Relaxed structures from a DFT study of Sb on Al's site at the Sb core of the 30° Shockley partial in AlSb (F-43m)

They can include metastable forms and reference structures, such as a clean host or a free molecule. Learned potentials proposed many of the starting structures, and made any amorphous part.

The defect in the dipole's cell (Al287Sb289, charge -1, net moment 1 μB), relaxed in r2SCAN:
576
Lattice="23.3494 -21.4254 1.0394 22.1577 21.4254 -0.9375 0 0 17.4789" pbc="T T T"
Sb 13.629 10.276 -0.398
Al 16.171 11.148 -0.258
Al 31.299 11.144 -0.329
Sb 18.744 6.683 -0.203
Sb 26.316 6.672 -0.176
Al 21.27 7.566 -0.17
Al 28.83 7.558 -0.237
Sb 21.236 10.24 -0.188
Sb 28.795 10.229 -0.241
Al 23.761 11.125 -0.184
Sb 16.189 13.826 -0.234
Al 18.728 14.704 -0.155
Al 26.278 14.688 -0.178
Sb 23.884 3.107 -0.083
Al 18.832 4.008 -0.12
Al 26.394 4 -0.114
Sb 23.758 13.799 -0.146
Sb 18.787 17.378 -0.065
Sb 26.297 17.361 -0.095
Al 24.015 0.435 0.046
Al 21.324 18.283 -0.038
Sb 14.126 -0.513 0.147
Sb 21.51 -0.454 0.068
Al 16.578 0.445 0.067
Al 14.15 -3.189 0.306
Al 29.269 -3.115 0.254
Sb 34.463 -3.908 0.416
Al 11.688 -6.86 0.502
Al 34.443 -6.612 0.522
Sb 11.708 -4.23 0.51
Sb 9.139 -7.629 0.644
Al 6.647 -3.165 0.786
Al 37.023 -3.064 0.909
Sb 6.691 -0.482 0.977
Al 4.243 0.472 1.046
Sb 44.872 -0.462 1.165
Al 42.38 0.448 1.229
Sb 4.572 3.135 1.303
Al 7.143 3.98 1.329
Sb 37.188 -0.405 1.363
Sb 7.245 6.669 1.454
Al 37.574 4.08 1.614
Sb 37.619 6.74 1.655
Al 9.789 7.56 1.683
Sb 35.067 3.259 1.808
Al 32.588 7.622 1.804
Sb 32.57 10.28 1.831
Al 12.346 11.175 1.763
Sb 14.942 6.676 1.882
Sb 30.097 6.68 1.94
Sb 17.443 10.253 1.94
Sb 10.464 -0.652 2.039
Al 30.161 4.005 2.006
Sb 22.538 6.675 2.023
Al 17.468 7.577 1.97
Al 25.057 7.562 2.011
Sb 25.021 10.234 1.998
Al 19.975 11.135 1.997
Al 27.539 11.121 1.953
Sb 19.983 13.811 2.032
Sb 27.531 13.791 1.989
Sb 32.738 -0.453 2.121
Sb 12.75 2.97 2.056
Sb 20.103 3.116 2.094
Sb 27.657 3.109 2.075
Al 15.156 4.003 2.081
Al 22.618 4.002 2.093
Al 22.511 14.701 2.05
Sb 22.557 17.375 2.14
Al 25.081 18.281 2.116
Sb 25.307 -0.458 2.229
Al 27.816 0.437 2.186
Al 22.903 -17.39 2.349
Sb 17.767 -0.457 2.297
Al 12.909 0.359 2.335
Al 20.263 0.446 2.252
Sb 20.385 -18.297 2.39
Sb 22.985 -14.714 2.431
Al 25.515 -13.824 2.436
Al 22.991 -6.688 2.448
Sb 22.932 -4.015 2.383
Al 17.887 -3.13 2.412
Al 25.452 -3.128 2.384
Al 17.971 -13.805 2.501
Sb 17.978 -11.136 2.532
Sb 25.543 -11.146 2.473
Al 28.076 -10.259 2.52
Al 20.493 -10.248 2.48
Sb 20.472 -7.576 2.469
Sb 28.07 -7.581 2.496
Al 15.431 -6.717 2.549
Sb 15.392 -4.048 2.505
Sb 30.562 -4.008 2.481
Al 33.089 -3.076 2.532
Al 30.602 -6.685 2.578
Al 10.419 -3.272 2.634
Al 35.052 0.721 2.617
Sb 33.163 -11.168 2.681
Al 12.941 -10.296 2.668
Sb 12.932 -7.64 2.701
Sb 35.716 -7.553 2.74
Al 7.887 -6.752 2.849
Sb 7.903 -4.091 2.916
Al 38.266 -6.699 2.981
Al 8.177 0.445 3.031
Sb 38.321 -4.02 3.07
Al 40.884 -3.143 3.169
Sb 3.051 -0.462 3.229
Al 0.566 0.458 3.292
Sb 41.139 -0.474 3.397
Al 38.644 0.399 3.502
Sb 8.552 3.086 3.484
Sb 38.793 3.1 3.748
Sb 11.094 6.591 3.876
Al 36.365 7.616 3.859
Al 11.162 3.874 3.96
Al 33.864 4.182 4.003
Sb 33.828 6.821 3.995
Al 13.62 7.55 4.029
Sb 13.618 10.247 3.97
Al 31.314 11.143 4.039
Al 28.837 7.571 4.13
Sb 28.802 10.241 4.128
Al 16.157 11.138 4.111
Sb 16.175 13.821 4.14
Sb 31.424 3.108 4.178
Sb 18.748 6.682 4.172
Sb 26.325 6.675 4.193
Al 21.272 7.57 4.203
Sb 21.243 10.244 4.183
Al 23.767 11.133 4.187
Sb 23.775 13.809 4.222
Al 18.716 14.7 4.22
Al 26.297 14.704 4.19
Al 31.52 0.412 4.331
Sb 16.386 3.106 4.29
Sb 23.886 3.11 4.291
Al 18.883 4.009 4.297
Al 26.394 4.001 4.256
Sb 18.77 17.376 4.318
Sb 26.348 17.381 4.266
Al 21.308 18.28 4.338
Sb 21.542 -0.453 4.436
Sb 29.021 -0.459 4.416
Al 24.044 0.44 4.407
Sb 24.145 -18.29 4.527
Al 26.682 -17.39 4.537
Al 16.481 0.432 4.467
Al 19.134 -17.399 4.592
Sb 26.782 -14.712 4.618
Al 21.727 -13.822 4.625
Sb 24.257 -7.579 4.641
Sb 19.153 -4.018 4.599
Sb 26.73 -4.022 4.592
Al 21.661 -3.124 4.56
Al 29.254 -3.121 4.631
Sb 13.996 -0.536 4.592
Sb 19.21 -14.719 4.669
Al 29.331 -13.838 4.676
Sb 29.36 -11.15 4.711
Sb 21.748 -11.144 4.662
Al 16.719 -10.253 4.729
Al 24.272 -10.255 4.654
Sb 16.699 -7.586 4.727
Al 19.208 -6.69 4.656
Al 26.785 -6.695 4.667
Al 14.131 -3.191 4.704
Sb 14.213 -11.155 4.83
Al 31.897 -10.25 4.843
Sb 31.914 -7.555 4.786
Sb 34.48 -3.907 4.78
Al 11.646 -6.714 4.871
Al 34.449 -6.612 4.889
Sb 11.617 -4.037 4.882
Sb 9.141 -7.619 5.018
Al 6.716 -3.144 5.14
Sb 6.939 -0.46 5.249
Al 35.11 0.721 5.231
Al 37.062 -3.1 5.258
Al 4.423 0.454 5.358
Sb 44.809 -0.463 5.559
Al 42.314 0.448 5.636
Sb 4.652 3.128 5.643
Sb 37.42 -0.474 5.713
Al 7.23 3.987 5.682
Sb 7.256 6.674 5.82
Al 37.595 4.085 5.949
Sb 37.625 6.745 6.022
Al 9.808 7.528 6.028
Sb 35.108 3.237 6.131
Al 12.344 11.17 6.127
Sb 14.913 6.666 6.245
Al 32.582 7.634 6.208
Sb 32.569 10.289 6.217
Sb 12.435 3.047 6.255
Al 30.151 4.011 6.345
Sb 30.092 6.686 6.31
Al 17.449 7.561 6.335
Sb 17.434 10.241 6.305
Al 27.539 11.119 6.325
Sb 27.649 3.111 6.448
Al 14.97 3.982 6.373
Sb 22.541 6.676 6.395
Al 25.059 7.562 6.379
Sb 25.022 10.234 6.368
Al 19.968 11.127 6.363
Sb 19.986 13.804 6.397
Sb 27.527 13.788 6.363
Al 22.515 14.7 6.414
Sb 32.96 -0.391 6.474
Sb 20.134 3.113 6.496
Al 22.64 4.004 6.481
Sb 22.573 17.375 6.497
Al 25.1 18.289 6.468
Sb 17.78 -0.46 6.644
Sb 25.275 -0.46 6.621
Al 20.276 0.441 6.609
Al 27.773 0.439 6.587
Al 22.894 -17.39 6.72
Al 12.673 0.407 6.722
Sb 20.371 -18.298 6.763
Sb 22.985 -14.713 6.799
Al 25.515 -13.816 6.802
Sb 25.546 -11.139 6.839
Sb 20.467 -7.572 6.846
Al 22.985 -6.687 6.821
Sb 22.925 -4.014 6.76
Sb 30.588 -3.986 6.844
Al 17.884 -3.131 6.78
Al 25.444 -3.129 6.758
Al 17.974 -13.798 6.867
Sb 17.976 -11.13 6.907
Al 28.081 -10.256 6.884
Al 20.491 -10.243 6.851
Sb 28.082 -7.574 6.861
Al 15.431 -6.719 6.922
Al 30.615 -6.669 6.943
Sb 15.391 -4.054 6.883
Al 33.12 -3.041 6.889
Sb 33.171 -11.193 7.041
Al 12.937 -10.282 7.017
Sb 12.925 -7.624 7.021
Sb 35.711 -7.557 7.111
Al 10.394 -3.238 7.147
Al 7.879 -6.745 7.223
Sb 7.884 -4.088 7.311
Al 38.257 -6.698 7.361
Sb 38.301 -4.017 7.466
Al 40.861 -3.136 7.55
Sb 3.119 -0.452 7.523
Al 8.06 0.458 7.537
Sb 10.425 -0.647 7.594
Al 0.623 0.456 7.611
Sb 41.043 -0.459 7.814
Sb 8.472 3.102 7.911
Al 38.542 0.474 7.96
Sb 38.768 3.148 8.127
Al 36.363 7.619 8.226
Al 33.866 4.061 8.347
Sb 11.069 6.609 8.265
Sb 13.612 10.245 8.338
Al 11.062 3.899 8.354
Sb 33.854 6.731 8.354
Al 13.604 7.548 8.397
Al 31.3 11.152 8.41
Sb 31.392 3.136 8.536
Sb 18.734 6.682 8.537
Al 28.832 7.561 8.504
Sb 28.797 10.232 8.5
Al 16.154 11.128 8.478
Sb 16.182 13.81 8.505
Al 31.607 0.474 8.617
Sb 16.275 3.109 8.597
Al 18.8 4.007 8.633
Al 26.4 4.001 8.636
Sb 26.318 6.673 8.566
Al 21.263 7.564 8.57
Sb 21.235 10.239 8.552
Al 23.76 11.128 8.556
Sb 23.763 13.803 8.593
Al 18.722 14.696 8.582
Al 26.283 14.699 8.559
Sb 26.318 17.373 8.639
Sb 29.1 -0.447 8.748
Sb 23.892 3.106 8.677
Sb 18.787 17.372 8.672
Al 21.325 18.279 8.696
Sb 21.504 -0.455 8.825
Al 16.529 0.442 8.818
Al 24.012 0.434 8.794
Sb 24.171 -18.291 8.875
Al 26.716 -17.393 8.871
Al 21.649 -3.126 8.937
Sb 14.059 -0.467 8.885
Al 19.123 -17.392 8.96
Sb 19.208 -14.715 9.037
Sb 26.784 -14.714 8.976
Al 21.726 -13.817 8.99
Al 29.329 -13.839 9.038
Sb 21.751 -11.141 9.027
Al 24.273 -10.249 9.02
Sb 24.264 -7.574 9.007
Al 19.195 -6.687 9.032
Al 26.792 -6.688 9.029
Sb 19.136 -4.014 8.979
Sb 26.742 -4.013 8.955
Al 29.269 -3.113 8.99
Sb 29.359 -11.152 9.076
Al 16.709 -10.253 9.105
Sb 16.683 -7.584 9.109
Al 14.112 -3.145 9.053
Sb 14.193 -11.139 9.199
Al 31.899 -10.26 9.197
Sb 31.911 -7.562 9.151
Al 11.684 -6.816 9.248
Sb 34.462 -3.91 9.154
Al 34.443 -6.615 9.259
Sb 11.675 -4.188 9.26
Sb 9.143 -7.621 9.384
Al 6.669 -3.127 9.516
Al 37.023 -3.066 9.648
Sb 6.75 -0.44 9.691
Al 4.284 0.469 9.765
Sb 44.88 -0.466 9.891
Al 42.386 0.445 9.961
Sb 4.593 3.137 10.025
Sb 37.188 -0.406 10.104
Al 7.165 4.004 10.076
Sb 7.231 6.689 10.203
Al 37.573 4.08 10.352
Sb 37.619 6.741 10.392
Al 9.782 7.549 10.401
Sb 35.068 3.259 10.548
Al 32.59 7.627 10.544
Al 12.341 11.171 10.495
Sb 12.413 3.063 10.63
Sb 14.908 6.674 10.613
Sb 32.571 10.285 10.571
Al 14.944 3.993 10.738
Al 30.168 4.007 10.748
Sb 30.099 6.682 10.68
Al 17.445 7.564 10.706
Al 25.052 7.558 10.75
Sb 17.429 10.242 10.677
Sb 25.016 10.23 10.737
Al 19.964 11.127 10.734
Al 27.534 11.118 10.692
Sb 27.524 13.786 10.727
Sb 20.072 3.114 10.841
Sb 27.666 3.109 10.82
Al 22.597 3.998 10.839
Sb 22.531 6.671 10.762
Sb 19.978 13.804 10.77
Al 22.506 14.697 10.787
Al 25.081 18.279 10.845
Sb 10.361 -0.651 10.899
Sb 32.74 -0.452 10.859
Al 27.82 0.437 10.927
Sb 22.556 17.372 10.875
Sb 25.313 -0.46 10.97
Al 12.74 0.418 11.036
Al 20.232 0.444 11
Sb 20.374 -18.299 11.113
Al 22.886 -17.388 11.057
Sb 22.935 -4.017 11.124
Al 25.455 -3.13 11.124
Sb 17.724 -0.445 11.055
Sb 22.983 -14.713 11.16
Al 17.972 -13.807 11.239
Al 25.511 -13.817 11.16
Sb 25.541 -11.14 11.203
Al 28.072 -10.254 11.244
Al 20.494 -10.249 11.219
Sb 20.474 -7.577 11.208
Sb 28.07 -7.577 11.228
Al 22.993 -6.689 11.188
Sb 30.563 -4.005 11.214
Al 17.864 -3.118 11.159
Sb 17.98 -11.139 11.272
Al 15.415 -6.688 11.298
Al 30.601 -6.68 11.306
Sb 15.36 -4.012 11.253
Al 33.09 -3.075 11.269
Sb 33.162 -11.177 11.413
Al 12.938 -10.277 11.412
Sb 12.919 -7.616 11.449
Al 10.39 -3.228 11.412
Al 35.053 0.721 11.357
Sb 35.715 -7.556 11.477
Al 7.878 -6.75 11.584
Al 38.265 -6.702 11.718
Sb 7.888 -4.096 11.653
Sb 38.322 -4.023 11.808
Al 8.156 0.433 11.85
Al 40.885 -3.145 11.906
Sb 3.063 -0.463 11.947
Al 0.573 0.451 12.017
Sb 41.144 -0.475 12.132
Al 38.649 0.398 12.238
Sb 8.437 3.091 12.272
Sb 38.796 3.099 12.484
Sb 11.063 6.628 12.625
Al 36.368 7.614 12.596
Al 11 3.928 12.712
Al 33.87 4.183 12.745
Sb 33.83 6.821 12.734
Sb 13.61 10.25 12.709
Al 13.604 7.554 12.765
Al 31.313 11.144 12.778
Sb 31.431 3.108 12.919
Sb 18.729 6.673 12.905
Sb 26.324 6.673 12.931
Al 21.259 7.558 12.939
Al 28.837 7.571 12.869
Sb 21.232 10.233 12.92
Sb 28.801 10.241 12.866
Al 16.152 11.135 12.851
Al 23.757 11.123 12.925
Sb 16.173 13.82 12.879
Al 26.283 14.69 12.928
Sb 16.231 3.113 12.977
Sb 23.885 3.107 13.024
Al 18.777 3.998 13.006
Al 26.394 4 12.993
Sb 23.762 13.798 12.961
Al 18.714 14.699 12.958
Sb 26.319 17.365 13.007
Al 24.043 0.437 13.143
Al 31.525 0.412 13.071
Sb 18.769 17.375 13.056
Al 21.307 18.28 13.074
Sb 24.101 -18.292 13.234
Al 26.618 -17.378 13.213
Sb 21.541 -0.455 13.167
Sb 29.026 -0.46 13.155
Al 16.409 0.443 13.22
Al 19.138 -17.402 13.325
Sb 26.762 -14.703 13.347
Sb 19.151 -4.019 13.332
Sb 26.734 -4.024 13.33
Al 21.661 -3.126 13.297
Sb 13.88 -0.443 13.335
Sb 19.212 -14.723 13.405
Al 21.729 -13.825 13.359
Al 29.301 -13.808 13.405
Sb 21.751 -11.147 13.398
Sb 29.348 -11.127 13.442
Al 24.275 -10.257 13.391
Sb 24.261 -7.582 13.379
Al 19.209 -6.69 13.394
Al 26.788 -6.697 13.404
Al 14.085 -3.123 13.439
Al 29.258 -3.122 13.369
Al 16.721 -10.253 13.465
Sb 16.699 -7.585 13.457
Sb 31.911 -7.538 13.515
Sb 34.482 -3.904 13.518
Sb 14.215 -11.157 13.564
Al 31.886 -10.228 13.558
Al 11.638 -6.7 13.631
Al 34.45 -6.609 13.624
Sb 11.591 -4.018 13.653
Sb 9.136 -7.617 13.754
Al 6.685 -3.178 13.871
Al 37.065 -3.098 13.996
Sb 6.867 -0.505 14.005
Al 35.113 0.721 13.971
Al 4.373 0.447 14.113
Sb 44.815 -0.463 14.291
Sb 4.491 3.129 14.338
Al 7.002 4.034 14.333
Al 42.318 0.446 14.371
Sb 37.425 -0.473 14.451
Sb 7.209 6.705 14.551
Al 37.604 4.081 14.689
Al 9.749 7.6 14.718
Sb 37.63 6.741 14.758
Sb 35.115 3.236 14.872
Al 32.582 7.632 14.947
Al 12.342 11.178 14.865
Sb 12.369 3.06 15.002
Sb 14.913 6.673 14.979
Sb 30.091 6.685 15.048
Sb 17.431 10.24 15.045
Sb 32.569 10.287 14.955
Al 30.152 4.01 15.083
Sb 22.537 6.673 15.129
Al 17.455 7.56 15.076
Al 25.056 7.558 15.115
Sb 25.017 10.23 15.105
Al 19.966 11.124 15.102
Al 27.535 11.115 15.063
Sb 19.982 13.801 15.136
Sb 27.52 13.783 15.102
Sb 32.963 -0.391 15.215
Sb 20.1 3.113 15.19
Sb 27.65 3.109 15.184
Al 14.942 3.996 15.152
Al 22.616 4 15.198
Al 22.51 14.696 15.154
Sb 22.561 17.372 15.239
Al 25.085 18.282 15.212
Al 20.272 0.443 15.332
Al 27.775 0.436 15.324
Sb 17.777 -0.459 15.356
Sb 25.279 -0.463 15.355
Sb 20.369 -18.299 15.501
Al 22.891 -17.391 15.454
Sb 22.981 -14.715 15.539
Al 25.509 -13.817 15.542
Sb 22.929 -4.018 15.495
Al 17.884 -3.131 15.509
Al 25.448 -3.132 15.495
Al 17.979 -13.804 15.604
Sb 17.981 -11.135 15.641
Sb 25.544 -11.139 15.58
Al 20.496 -10.249 15.589
Al 28.078 -10.25 15.627
Sb 20.472 -7.577 15.58
Sb 28.081 -7.57 15.603
Al 15.431 -6.716 15.646
Al 22.99 -6.691 15.559
Sb 15.388 -4.046 15.585
Sb 30.59 -3.985 15.584
Al 33.122 -3.041 15.628
Al 12.639 0.416 15.587
Al 30.615 -6.668 15.682
Sb 33.149 -11.139 15.768
Al 12.941 -10.296 15.754
Sb 12.932 -7.641 15.755
Sb 35.711 -7.55 15.85
Al 10.373 -3.257 15.937
Al 7.875 -6.758 15.961
Al 38.259 -6.694 16.1
Sb 7.862 -4.1 16.052
Sb 38.303 -4.013 16.205
Al 40.863 -3.133 16.289
Sb 3.09 -0.459 16.282
Al 7.91 0.426 16.286
Al 0.602 0.456 16.36
Sb 8.13 3.065 16.492
Sb 10.333 -0.637 16.571
Sb 41.048 -0.457 16.553
Al 38.545 0.475 16.699
Sb 38.778 3.149 16.872
Sb 11.085 6.831 16.942
Al 36.366 7.609 16.963
Al 33.866 4.058 17.086
Sb 33.854 6.728 17.093
Al 13.667 7.588 17.141
Sb 16.316 3.11 17.332
Sb 31.391 3.135 17.275
Sb 10.889 3.938 17.29
Al 31.606 0.472 17.356
Sb 29.099 -0.449 17.489
Sb 24.146 -18.291 17.626
Al 26.681 -17.391 17.626
Al 19.136 -17.393 17.708
Sb 26.774 -14.713 17.722
Al 21.729 -13.821 17.735
Sb 24.265 -7.577 17.749
Sb 19.143 -4.02 17.704
Sb 26.742 -4.014 17.697
Al 21.653 -3.126 17.668
Sb 19.21 -14.715 17.779
Al 29.316 -13.831 17.789
Sb 21.753 -11.144 17.77
Sb 29.353 -11.146 17.823
Al 16.712 -10.26 17.836
Al 24.277 -10.253 17.765
Sb 16.69 -7.59 17.83
Al 19.201 -6.692 17.764
Al 26.793 -6.69 17.774
Sb 14.198 -11.15 17.934
Al 31.89 -10.248 17.947
Sb 31.908 -7.554 17.896
